First-principles data

Pt2Pd2Se4Te3S, sheet by PBEsol (remark: doubtful: it includes the strain energy of another functional's geometry) -> ΔE_mix vs. isostructural 2D PtPdSe2S2 and 2D PtPdSe2Te2 4.838 meV atom⁻¹